At the DFT (r2SCAN) level, the crystalline HfYN$_{2}$/HfO$_{2}$ interface, with 7 interfacial O atoms per nm² (remark: a learned potential made the glass; this method failed its lab check) shows a WF_eff of 5.776 eV. At the DFT (r2SCAN) level, the crystalline WZrC$_{2}$/HfO$_{2}$ interface (remark: a learned potential made the glass; this method failed its lab check) shows a WF_eff of 4.090 eV. According to DFT (r2SCAN), the SbSi$_{3}$/HfO$_{2}$ interface (remark: a learned potential made the glass; this method failed a lab check: effective work function on HfO₂) has a WF_eff of 3.770 eV. According to DFT (r2SCAN), crystalline PdTi on amorphous HfO2 with 2 O/nm² between them (remark: a learned potential made the glass; this method failed its lab check) has a WF_eff of 3.962 eV. At the DFT (r2SCAN) level, the largely disordered CrHf/Al$_{2}$O$_{3}$ interface, with 4.5 interfacial O atoms per nm² (remark: a learned potential made the glass; this method failed its lab check) shows a WF_eff of 3.428 eV. At the DFT (r2SCAN) level, the Ti$_{3}$Co/HfO$_{2}$ interface (remark: a learned potential made the glass; this method failed a lab check: effective work function on HfO₂) shows a WF_eff of 3.535 eV. At the DFT (r2SCAN) level, the crystalline MoVN$_{2}$/Al$_{2}$O$_{3}$ interface, with 4.5 interfacial O atoms per nm² (remark: a learned potential made the glass; this method failed its lab check) shows a WF_eff of 5.523 eV. At the DFT (r2SCAN) level, the crystalline W$_{3}$TaC$_{4}$/ZrO$_{2}$ interface, with 4.5 interfacial O atoms per nm² (remark: a learned potential made the glass; this method failed its lab check) shows a WF_eff of 4.019 eV. At the DFT (r2SCAN) level, the crystalline Rh$_{3}$Ir/Al$_{2}$O$_{3}$ interface, with 7 interfacial O atoms per nm² (remark: a learned potential made the glass; this method failed its lab check) shows a WF_eff of 6.587 eV. At the DFT (r2SCAN) level, the largely disordered Cd$_{3}$Ni/ZrO$_{2}$ interface, with 4.5 interfacial O atoms per nm² (remark: a learned potential made the glass; this method failed its lab check) shows a WF_eff of 4.613 eV. According to DFT (r2SCAN), the Fe$_{3}$Si/ZrO$_{2}$ interface (remark: a learned potential made the glass; this method failed a lab check: effective work function on HfO₂) has a WF_eff of 4.264 eV. At the DFT (r2SCAN) level, Ni3Pt on amorphous ZrO2 (remark: a learned potential made the glass; this method failed a lab check: effective work function on HfO₂) shows a WF_eff of 4.556 eV.